Computed values

With PBEsol+DMFT, we obtain for monoclinic F8 Ge2 V1 (C2/m, No. 12) a largest persistent d-electron local moment in the paramagnet of 1.871 μB and a largest equal-time local magnetic moment of any d shell of 2.114 μB. With DFT (r2SCAN), we obtain for Li on the Ag site in alpha′-Ag<sub>3</sub>In (substituted fraction x = 1/24) (remark: doubtful) an electronic DOS in a window of about ±0.4 eV centered on the Fermi energy of 0.308 states/eV per atom. With PBEsol+DMFT, we obtain for a neutral vanadium monovacancy (site 1 of 3) in monoclinic Hf1 O8 V3 (Cm, No. 8) (calculated in a cell of 36 atoms) a largest persistent d-electron local moment in the paramagnet of 1.012 μB and a largest equal-time local magnetic moment of any d shell of 1.605 μB. Calculations on a neutral Zr monovacancy in tetragonal Pd2 Si2 Zr1 (I4/mmm, No. 139) (calculated in a cell of 25 atoms) with hybrid DFT (HSE06) yield an electronic DOS in a window of about ±0.4 eV centered on the Fermi energy of 0.447 states/eV per atom. Calculations on orthorhombic Cu2 S3 Sn1 (Imm2, No. 44) with MGGAC yield a theoretical E<sub>g</sub> of 0.00 eV. With PBEsol+U, we obtain for monoclinic Gd1 O4 Sb1 (P2/c, No. 13) a magnetic moment per atom of 1.17 μB/atom. With hybrid DFT (HSE06), we obtain for the trigonal Cu5 Ni1 Ru2(11-20) surface (P3m1, No. 156) (t<sub>film</sub> = 3.9 Å) a theoretical E<sub>g</sub> of 0.00 eV. With hybrid DFT (HSE06), we obtain for the (10-10) surface of PdNi5 (P-62m) (7.5 Å film) (remark: doubtful) a workfunction of 4.16 eV.